First-principles data

* InLuS3 (No. 36): rev-vdW-DF2 direction-averaged hole mass mh (harmonic mean) 0.524 mₑ
* Ag2KPCl6 (No. 146): r2SCAN+D3(BJ) electron band mass 2.30 mₑ
* Mg3ZnSe3Te (Pm): r2SCAN direction-averaged hole mass mh (harmonic mean) 0.423 mₑ
* RhLi3H6 (No. 12): r2SCAN mean atomic volume 7.8 Å³ per atom
* MgP2O6 (No. 162): r2SCAN mean atomic volume 8.6 Å³ per atom
* V2Ti5 (No. 166): RPA@r2SCAN E_f 0.08 eV/atom
* VNbSSe3 (No. 156): rev-vdW-DF2 volumetric mass density 5.730 g/cm^3, average distance from each atom to its closest neighbor 2.504 Å, lattice parameter a 3.368 Å, c 12.18 Å, ⟨dNN⟩ (Nb site, 6-fold coordination) 2.539 Å
* CoLa2MgC (No. 123): HSE06 density of states within about 0.2 eV of the Fermi energy 0.509 states/eV per atom, Voigt–Reuss–Hill shear modulus 37.38 GPa, VRH Young's modulus 96.83 GPa, c11 145.0 GPa, c12 29.11 GPa, c13 33.18 GPa
* NbLiO3 (No. 160): HSE06 c33 200.0 GPa, c44 5.31 GPa, ν (Hill average) 0.411; vs experimental value: NbLiO3 (trigonal, R3c): Poisson's ratio 0.261 (single crystal, 298 K, Hill average of single-crystal constants, adiabatic, ultrasonic pulse)
* Hf6C3N (No. 5): PET-OMAD-S (machine-learned potential) incompressibility 174 GPa
* GaSc3La2N6 (No. 6): r2SCAN direction-averaged hole mass mh (harmonic mean) 0.728 mₑ
* Sc4BaO7 (No. 31), keeping the BaGa4O7 lattice: HSE06 calculated E_gap 5.69 eV